## Ag3AuZn (Cm, #8)
HSE12s results
remark: doubtful: it includes the strain energy of another functional's geometry
energy of mixing ΔE_mix (reference states: Au2Ag3 and Zn2Ag3, both in space group C2/m): -26.78 meV/atom